Simulation summary

With transition-state theory on r2SCAN+rVV10 (no better than guessing on published processes), we obtain for the initial uptake of methylsilane with no inhibitor on bare Si(100), with buckled dimers (p(2×2)) versus methylated amorphous SiO2 (a model of SiOCH), with 2.8 Si-CH3 and 1.4 OH per nm² (precursor at 10 Pa) (remark: this method missed its lab check on sticking probabilities; first steps on ideal surfaces, not a film's selectivity; one patch of a glass that a learned potential made; the slab may have a lower form; this approach missed its lab check on selectivity; uptake on bare Si may be too low) a rate of uptake on bare silicon normalised to that on SiOCH (log10 of the ratio, 400 °C) of 11.1 and a rate of uptake on bare silicon normalised to that on SiOCH (log10 of the ratio, 500 °C) of 9.6.